DFT results

We ran r2SCAN on an O atom (bonded to 3 In and 1 Zn; 3.46 Å from the defect) at an O vacancy (charge 0; the missing O was bonded to 1 In and 2 Ga; nearest metals Ga at 1.6 Å, In at 1.7 Å, Ga at 2.2 Å, Zn at 2.9 Å and In at 3.1 Å) in amorphous 2:3:1 indium-gallium-zinc oxide (remark: not checked against measurements; a learned potential made the glass; with the core hole its sign may differ) and found that its initial-state O 1s binding-energy shift (relative to its element's mean in the defect-free film) is -0.39 eV and its initial-state O 1s binding-energy shift (relative to the same atom without the defect) is 0.17 eV.
When an O atom (bonded to 2 Ga and 1 Zn; 3.67 Å from the defect) at an O vacancy with one H 2.8 Å away (charge -1; as H on metal; the missing O was bonded to 2 Ga and 1 Zn; the metals nearest to the vacant site are Ga at 1.5 Å, Zn at 1.9 Å, Ga at 2.1 Å, Zn at 3.3 Å and Ga at 3.4 Å) in amorphous Ga-Zn mixed oxide with a molar Ga-to-Zn ratio of 1:1 is calculated with r2SCAN (remark: not checked against measurements; a learned potential made the glass; metals trap two of the electrons; without the cell's charged background, about 0.2 eV higher per unit of positive charge; with the core hole its sign may differ), the initial-state O 1s binding-energy shift (relative to its element's mean in the defect-free film) is 0.05 eV and the initial-state O 1s binding-energy shift (relative to the same atom without the defect) is -0.02 eV.
When an O atom (bonded to 2 In, 1 Ga and 1 Zn; 3.99 Å from the defect) at interstitial H (charge -1; as a hydroxyl; nearest metals In at 2.6 Å, In at 2.7 Å, In at 2.8 Å, Zn at 3.2 Å and In at 3.2 Å) in amorphous In-Ga-Zn oxide (In:Ga:Zn = 4:1:1) is calculated with r2SCAN (remark: not checked against measurements; a learned potential made the glass; it may ionize in a larger cell; metals trap two of the electrons, and in HSE06 such forms are almost never as stable as charge +1; without the cell's charged background, about 0.2 eV higher per unit of positive charge; with the core hole its sign may differ), the initial-state O 1s binding-energy shift (relative to its element's mean in the defect-free film) is 0.41 eV and the initial-state O 1s binding-energy shift (relative to the same atom without the defect) is -0.09 eV.
When an O atom (bonded to 3 In and 1 Ga; to 2 In and 1 Ga without the defect; 2.61 Å from the defect) at an O vacancy holding two H (charge 0; as two H on metals; the missing O was bonded to 3 In and 1 Ga; nearest metals Ga at 2.1 Å, In at 2.2 Å, In at 2.2 Å, In at 2.3 Å and In at 3.6 Å) in amorphous In-Ga mixed oxide with a molar In-to-Ga ratio of 3:1 is calculated with r2SCAN (remark: not checked against measurements; a learned potential made the glass; with the core hole its sign may differ), the initial-state O 1s binding-energy shift (relative to its element's mean in the defect-free film) is -0.11 eV and the initial-state O 1s binding-energy shift (relative to the same atom without the defect) is 0.20 eV.
We ran r2SCAN on an O atom (bonded to 2 In and 2 Zn; 2.71 Å from the defect) at an O vacancy with one H 4.2 Å away (charge -1; as H on metal; the missing O was bonded to 2 In and 2 Zn; the metals nearest to the vacant site are In at 1.6 Å, Zn at 2.0 Å, Zn at 2.5 Å, In at 3.1 Å and Zn at 3.3 Å) in amorphous In-Zn mixed oxide with a molar In-to-Zn ratio of 1:2 (remark: not checked against measurements; a learned potential made the glass; it may ionize in a larger cell; metals trap two of the electrons, and in HSE06 such forms are almost never as stable as charge +1; without the cell's charged background, about 0.2 eV higher per unit of positive charge; with the core hole its sign may differ) and found that its initial-state O 1s binding-energy shift (relative to its element's mean in the defect-free film) is 0.45 eV and its initial-state O 1s binding-energy shift (relative to the same atom without the defect) is 0.13 eV.
When an O atom (bonded to 2 Ga and 1 Zn; 2.87 Å from the defect) at an O vacancy holding two H (charge +2; as one H on metal and a hydroxyl; the missing O was bonded to 2 Ga and 1 Zn; nearest metals Ga at 1.7 Å, Zn at 2.0 Å, Ga at 2.5 Å, Zn at 2.9 Å and Ga at 3.1 Å) in amorphous Ga-Zn mixed oxide with a molar Ga-to-Zn ratio of 2:1 is calculated with r2SCAN (remark: not checked against measurements; a learned potential made the glass; includes a lasting rearrangement of the glass; without the cell's charged background, about 0.2 eV higher per unit of positive charge; with the core hole its sign may differ), the initial-state O 1s binding-energy shift (relative to its element's mean in the defect-free film) is -0.37 eV and the initial-state O 1s binding-energy shift (relative to the same atom without the defect) is -0.03 eV.
When an O atom (bonded to 1 In, 1 Ga and 1 Zn; 3.88 Å from the defect) at interstitial H (charge +1; as a hydroxyl; nearest metals Ga at 2.4 Å, Ga at 2.5 Å, Zn at 2.9 Å, In at 3.1 Å and Ga at 3.2 Å) in amorphous In-Ga-Zn oxide (In:Ga:Zn = 1:2:1) is calculated with r2SCAN (remark: not checked against measurements; a learned potential made the glass; without the cell's charged background, about 0.2 eV higher per unit of positive charge; with the core hole its sign may differ), the initial-state O 1s binding-energy shift (relative to its element's mean in the defect-free film) is -0.41 eV and the initial-state O 1s binding-energy shift (relative to the same atom without the defect) is 0.14 eV.
When an O atom (bonded to 1 In and 3 Zn; 3.94 Å from the defect) at interstitial H (charge +1; as a hydroxyl; nearest metals Zn at 2.4 Å, Zn at 2.5 Å, Zn at 2.5 Å, Zn at 2.7 Å and In at 3.2 Å) in amorphous 1:1:4 indium-gallium-zinc oxide is calculated with r2SCAN (remark: not checked against measurements; a learned potential made the glass; without the cell's charged background, about 0.2 eV higher per unit of positive charge; with the core hole its sign may differ), the initial-state O 1s binding-energy shift (relative to its element's mean in the defect-free film) is 0.36 eV and the initial-state O 1s binding-energy shift (relative to the same atom without the defect) is 0.05 eV.
When an O atom (bonded to 2 In and 2 Zn; 2.89 Å from the defect) at interstitial H (charge -1; as a hydroxyl; nearest metals In at 2.6 Å, Zn at 2.6 Å, In at 2.6 Å, In at 2.9 Å and Zn at 2.9 Å) in amorphous In-Zn mixed oxide with a molar In-to-Zn ratio of 1:1 is calculated with r2SCAN (remark: not checked against measurements; a learned potential made the glass; metals trap two of the electrons, and in HSE06 such forms are almost never as stable as charge +1; includes a lasting rearrangement of the glass; without the cell's charged background, about 0.2 eV higher per unit of positive charge; with the core hole its sign may differ), the initial-state O 1s binding-energy shift (relative to its element's mean in the defect-free film) is 0.44 eV and the initial-state O 1s binding-energy shift (relative to the same atom without the defect) is 0.22 eV.
When an O atom (bonded to 1 In, 1 Ga and 2 Zn; 3.10 Å from the defect) at interstitial H (charge -1; as a hydroxyl; nearest metals Zn at 2.6 Å, Zn at 2.7 Å, Ga at 2.7 Å, In at 2.8 Å and Ga at 2.9 Å) in amorphous In-Ga-Zn oxide (In:Ga:Zn = 1:3:2) is calculated with r2SCAN (remark: not checked against measurements; a learned potential made the glass; metals trap two of the electrons, and in HSE06 such forms are almost never as stable as charge +1; without the cell's charged background, about 0.2 eV higher per unit of positive charge; with the core hole its sign may differ), the initial-state O 1s binding-energy shift (relative to its element's mean in the defect-free film) is -0.06 eV and the initial-state O 1s binding-energy shift (relative to the same atom without the defect) is -0.02 eV.
When an O atom (bonded to 3 Ga; 3.65 Å from the defect) at interstitial H (charge -1; as H on metal; nearest metals Ga at 1.6 Å, Zn at 1.9 Å, Ga at 3.0 Å, Ga at 3.2 Å and Ga at 3.2 Å) in amorphous Ga-Zn mixed oxide with a molar Ga-to-Zn ratio of 5:1 is calculated with r2SCAN (remark: not checked against measurements; a learned potential made the glass; usually not the lowest form at this charge; without the cell's charged background, about 0.2 eV higher per unit of positive charge; with the core hole its sign may differ), the initial-state O 1s binding-energy shift (relative to its element's mean in the defect-free film) is 0.84 eV and the initial-state O 1s binding-energy shift (relative to the same atom without the defect) is -0.05 eV.
We ran r2SCAN on an O atom (bonded to 3 Zn; 2.94 Å from the defect) at an O vacancy holding one H (charge -1; as H on metal; the missing O was bonded to 1 Ga and 2 Zn; nearest metals Ga at 1.5 Å, Zn at 1.5 Å, Zn at 1.9 Å, Zn at 3.1 Å and Zn at 3.2 Å) in amorphous Ga-Zn mixed oxide with a molar Ga-to-Zn ratio of 1:5 (remark: not checked against measurements; a learned potential made the glass; it may ionize in a larger cell; metals trap two of the electrons, and in HSE06 such forms are almost never as stable as charge +1; without the cell's charged background, about 0.2 eV higher per unit of positive charge; with the core hole its sign may differ) and found that its initial-state O 1s binding-energy shift (relative to its element's mean in the defect-free film) is -1.07 eV and its initial-state O 1s binding-energy shift (relative to the same atom without the defect) is -0.21 eV.
When an O atom (bonded to 1 In and 2 Ga; 3.39 Å from the defect) at an O vacancy holding two H (charge 0; as two H on metals; the missing O was bonded to 1 In and 2 Ga; nearest metals Ga at 2.0 Å, Ga at 2.2 Å, In at 2.3 Å, Ga at 2.8 Å and Ga at 3.5 Å) in amorphous In-Ga oxide (In:Ga = 1:2) is calculated with r2SCAN (remark: not checked against measurements; a learned potential made the glass; with the core hole its sign may differ), the initial-state O 1s binding-energy shift (relative to its element's mean in the defect-free film) is -0.02 eV and the initial-state O 1s binding-energy shift (relative to the same atom without the defect) is 0.10 eV.
We ran r2SCAN on an O atom (bonded to 2 In and 1 Ga; 2.88 Å from the defect) at interstitial H (charge -1; as H on metal; nearest metals In at 1.9 Å, In at 2.0 Å, In at 2.3 Å, Ga at 3.2 Å and In at 3.3 Å) in amorphous In-Ga oxide (In:Ga = 2:1) (remark: not checked against measurements; a learned potential made the glass; usually not the lowest form at this charge; without the cell's charged background, about 0.2 eV higher per unit of positive charge; with the core hole its sign may differ) and found that its initial-state O 1s binding-energy shift (relative to its element's mean in the defect-free film) is -0.35 eV and its initial-state O 1s binding-energy shift (relative to the same atom without the defect) is -0.08 eV.
When an O atom (bonded to 2 In and 2 Zn; 3.83 Å from the defect) at an O vacancy (charge +2; the missing O was bonded to 1 In and 3 Zn; nearest metals Zn at 1.8 Å, Zn at 2.0 Å, In at 2.7 Å, Zn at 2.7 Å and In at 3.3 Å) in amorphous In-Zn mixed oxide with a molar In-to-Zn ratio of 2:1 is calculated with r2SCAN (remark: not checked against measurements; a learned potential made the glass; without the cell's charged background, about 0.2 eV higher per unit of positive charge; with the core hole its sign may differ), the initial-state O 1s binding-energy shift (relative to its element's mean in the defect-free film) is 0.36 eV and the initial-state O 1s binding-energy shift (relative to the same atom without the defect) is 0.07 eV.
We ran r2SCAN on an O atom (bonded to 3 In; 2.92 Å from the defect) at an O vacancy holding one H (charge +1; as H on metal; the missing O was bonded to 2 In and 2 Zn; nearest metals Zn at 1.9 Å, In at 2.2 Å, In at 2.3 Å, Zn at 2.7 Å and In at 3.8 Å) in amorphous In-Zn mixed oxide with a molar In-to-Zn ratio of 5:1 (remark: not checked against measurements; a learned potential made the glass; without the cell's charged background, about 0.2 eV higher per unit of positive charge; with the core hole its sign may differ) and found that its initial-state O 1s binding-energy shift (relative to its element's mean in the defect-free film) is -0.32 eV and its initial-state O 1s binding-energy shift (relative to the same atom without the defect) is 0.17 eV.
When an O atom (bonded to 1 In and 2 Ga; to 2 In and 2 Ga without the defect; 2.61 Å from the defect) at an O vacancy (charge 0; the missing O was bonded to 3 Ga; nearest metals Ga at 2.2 Å, Ga at 2.3 Å, Ga at 2.3 Å, Zn at 2.8 Å and Ga at 3.1 Å) in amorphous 1:4:1 indium-gallium-zinc oxide is calculated with r2SCAN (remark: not checked against measurements; a learned potential made the glass; includes a lasting rearrangement of the glass; with the core hole its sign may differ), the initial-state O 1s binding-energy shift (relative to its element's mean in the defect-free film) is 0.50 eV and the initial-state O 1s binding-energy shift (relative to the same atom without the defect) is 0.05 eV.
When an O atom (bonded to 2 In and 1 Ga; 2.84 Å from the defect) at an O vacancy holding one H (charge -1; as H on metal; the missing O was bonded to 2 In and 2 Ga; nearest metals Ga at 1.6 Å, Ga at 1.7 Å, In at 2.5 Å, In at 2.9 Å and In at 3.5 Å) in amorphous 3:2:1 indium-gallium-zinc oxide is calculated with r2SCAN (remark: not checked against measurements; a learned potential made the glass; metals trap two of the electrons, and in HSE06 such forms are almost never as stable as charge +1; includes a lasting rearrangement of the glass; without the cell's charged background, about 0.2 eV higher per unit of positive charge; with the core hole its sign may differ), the initial-state O 1s binding-energy shift (relative to its element's mean in the defect-free film) is -0.60 eV and the initial-state O 1s binding-energy shift (relative to the same atom without the defect) is 0.32 eV.
When an O atom (bonded to 1 In and 3 Zn; 3.93 Å from the defect) at an O vacancy holding one H (charge -1; as H on metal; the missing O was bonded to 2 In and 2 Zn; nearest metals Zn at 1.8 Å, Zn at 2.0 Å, In at 2.3 Å, In at 2.7 Å and Zn at 3.4 Å) in amorphous In-Zn mixed oxide with a molar In-to-Zn ratio of 1:5 is calculated with r2SCAN (remark: not checked against measurements; a learned potential made the glass; it may ionize in a larger cell; metals trap two of the electrons, and in HSE06 such forms are almost never as stable as charge +1; without the cell's charged background, about 0.2 eV higher per unit of positive charge; with the core hole its sign may differ), the initial-state O 1s binding-energy shift (relative to its element's mean in the defect-free film) is 0.02 eV and the initial-state O 1s binding-energy shift (relative to the same atom without the defect) is 0.00 eV.
We ran r2SCAN on an O atom (neighbours Ga at 1.93 Å (which has 5 O), In at 2.02 Å (4 O), In at 2.11 Å (5 O); 3.42 Å from the defect) at interstitial H (charge -1; as H on metal; nearest metals In at 1.8 Å, In at 2.0 Å, Ga at 2.8 Å, Ga at 2.8 Å and In at 3.2 Å) in amorphous In-Ga mixed oxide with a molar In-to-Ga ratio of 1:5 (remark: not checked against measurements; a learned potential made the glass; usually not the lowest form at this charge; includes a lasting rearrangement of the glass; without the cell's charged background, about 0.2 eV higher per unit of positive charge; with the core hole its sign may differ) and found that its initial-state O 1s binding-energy shift (relative to its element's mean in the defect-free film) is -0.33 eV and its initial-state O 1s binding-energy shift (relative to the same atom without the defect) is -0.63 eV.
We ran r2SCAN on an O atom (bonded to 3 In and 1 Zn; 3.16 Å from the defect) at interstitial H (charge -1; as H on metal; nearest metals In at 1.8 Å, In at 2.0 Å, Zn at 2.4 Å, Zn at 2.7 Å and In at 3.2 Å) in amorphous 2:1:2 indium-gallium-zinc oxide (remark: not checked against measurements; a learned potential made the glass; usually not the lowest form at this charge; without the cell's charged background, about 0.2 eV higher per unit of positive charge; with the core hole its sign may differ) and found that its initial-state O 1s binding-energy shift (relative to its element's mean in the defect-free film) is 0.17 eV and its initial-state O 1s binding-energy shift (relative to the same atom without the defect) is 0.00 eV.
When an O atom (bonded to 1 In and 2 Ga; 2.91 Å from the defect) at an O vacancy holding one H (charge +1; as H on metal; the missing O was bonded to 1 In, 1 Ga and 1 Zn; nearest metals Ga at 1.9 Å, Zn at 1.9 Å, In at 2.2 Å, Ga at 3.5 Å and Ga at 3.5 Å) in InGaZnO4 quenched into the amorphous state at 3 K ps⁻¹ is calculated with r2SCAN (remark: not checked against measurements; a learned potential made the glass; without the cell's charged background, about 0.2 eV higher per unit of positive charge; with the core hole its sign may differ), the initial-state O 1s binding-energy shift (relative to its element's mean in the defect-free film) is 0.60 eV and the initial-state O 1s binding-energy shift (relative to the same atom without the defect) is 0.14 eV.
When an O atom (bonded to 2 Ga and 2 Zn; 3.49 Å from the defect) at interstitial H (charge -1; as a hydroxyl; nearest metals Zn at 2.5 Å, Zn at 2.6 Å, Zn at 2.6 Å, Ga at 2.7 Å and In at 2.7 Å) in amorphous 2:1:3 indium-gallium-zinc oxide is calculated with r2SCAN (remark: not checked against measurements; a learned potential made the glass; it may ionize in a larger cell; metals trap two of the electrons, and in HSE06 such forms are almost never as stable as charge +1; without the cell's charged background, about 0.2 eV higher per unit of positive charge; with the core hole its sign may differ), the initial-state O 1s binding-energy shift (relative to its element's mean in the defect-free film) is 0.13 eV and the initial-state O 1s binding-energy shift (relative to the same atom without the defect) is 0.09 eV.
We ran r2SCAN on an O atom (neighbours Ga at 1.82 Å (which has 4 O), Zn at 1.92 Å (4 O), In at 2.15 Å (5 O); 2.73 Å from the defect) at an O vacancy with one H 2.3 Å away (charge -1; as H on metal; the missing O was bonded to 1 Ga and 3 Zn; the metals nearest to the vacant site are Ga at 1.5 Å, Zn at 1.7 Å, Zn at 1.7 Å, Zn at 2.6 Å and In at 3.4 Å) in amorphous 1:3:6 indium-gallium-zinc oxide (remark: not checked against measurements; a learned potential made the glass; metals trap two of the electrons, and in HSE06 such forms are almost never as stable as charge +1; without the cell's charged background, about 0.2 eV higher per unit of positive charge; with the core hole its sign may differ) and found that its initial-state O 1s binding-energy shift (relative to its element's mean in the defect-free film) is -0.41 eV and its initial-state O 1s binding-energy shift (relative to the same atom without the defect) is -0.36 eV.
When an O atom (neighbours Zn at 1.92 Å (which has 4 O), Zn at 1.93 Å (4 O), Zn at 1.97 Å (4 O), Zn at 1.97 Å (3 O); 2.5 Å from the defect) at an O vacancy with one H 2.4 Å away (charge -1; as H on metal; the missing O was bonded to 1 In and 3 Zn; the metals nearest to the vacant site are In at 1.7 Å, Zn at 1.8 Å, Zn at 2.0 Å, Zn at 2.3 Å and In at 3.3 Å) in amorphous In-Zn mixed oxide with a molar In-to-Zn ratio of 1:3 is calculated with r2SCAN (remark: not checked against measurements; a learned potential made the glass; it may ionize in a larger cell; metals trap two of the electrons, and in HSE06 such forms are almost never as stable as charge +1; without the cell's charged background, about 0.2 eV higher per unit of positive charge; with the core hole its sign may differ), the initial-state O 1s binding-energy shift (relative to its element's mean in the defect-free film) is -0.51 eV and the initial-state O 1s binding-energy shift (relative to the same atom without the defect) is -0.68 eV.
We ran r2SCAN on an O atom (bonded to 1 Ga and 2 Zn; 3.33 Å from the defect) at an O vacancy holding one H (charge -1; as H on metal; the missing O was bonded to 4 Zn; nearest metals Zn at 1.8 Å, Zn at 1.8 Å, Zn at 2.0 Å, Zn at 2.2 Å and Ga at 3.1 Å) in amorphous Ga-Zn oxide (Ga:Zn = 1:2) (remark: not checked against measurements; a learned potential made the glass; it may ionize in a larger cell; metals trap two of the electrons, and in HSE06 such forms are almost never as stable as charge +1; without the cell's charged background, about 0.2 eV higher per unit of positive charge; with the core hole its sign may differ) and found that its initial-state O 1s binding-energy shift (relative to its element's mean in the defect-free film) is -0.43 eV and its initial-state O 1s binding-energy shift (relative to the same atom without the defect) is -0.25 eV.
We ran r2SCAN on an O atom (bonded to 4 Zn; 3.81 Å from the defect) at interstitial H (charge -1; as a hydroxyl; nearest metals Zn at 2.3 Å, Zn at 2.6 Å, In at 2.7 Å, In at 2.9 Å and In at 2.9 Å) in amorphous 5:1:6 indium-gallium-zinc oxide (remark: not checked against measurements; a learned potential made the glass; it may ionize in a larger cell; metals trap two of the electrons, and in HSE06 such forms are almost never as stable as charge +1; includes a lasting rearrangement of the glass; without the cell's charged background, about 0.2 eV higher per unit of positive charge; with the core hole its sign may differ) and found that its initial-state O 1s binding-energy shift (relative to its element's mean in the defect-free film) is 0.42 eV and its initial-state O 1s binding-energy shift (relative to the same atom without the defect) is -0.15 eV.
We ran r2SCAN on an O atom (bonded to 3 Ga; 2.64 Å from the defect) at an O vacancy holding one H (charge +1; as H on metal; the missing O was bonded to 3 Ga; nearest metals Ga at 1.6 Å, Ga at 2.8 Å, Ga at 3.0 Å, Ga at 3.1 Å and Ga at 3.3 Å) in glassy Ga2O3 (remark: not checked against measurements; a learned potential made the glass; without the cell's charged background, about 0.2 eV higher per unit of positive charge; with the core hole its sign may differ) and found that its initial-state O 1s binding-energy shift (relative to its element's mean in the defect-free film) is -0.64 eV and its initial-state O 1s binding-energy shift (relative to the same atom without the defect) is 0.11 eV.